Calculated properties

Calculations on Fe on Ga's site in GaAl2N3 (Cc) (in the growth that favours it most) with r²SCAN with HSE06 band edges yield a formation energy at the VBM for charge state +3 of 0.29 eV, a formation energy at the VBM for charge state +2 of 0.20 eV, a formation energy at the VBM for charge state +1 of 0.53 eV, a formation energy at the VBM for charge state 0 of 1.42 eV, a formation energy at the VBM for charge state -1 of 5.03 eV and a formation energy at the VBM for charge state -2 of 10.36 eV.
Calculations on a (111̄)-oriented monoclinic K₆Si₂OS₆ surface (P2₁/c, #14) (top layer a half-occupied layer of K, then K, a half-occupied layer of K and S) with r²SCAN+rVV10 yield a surface energy σ of 0.38 J/m2.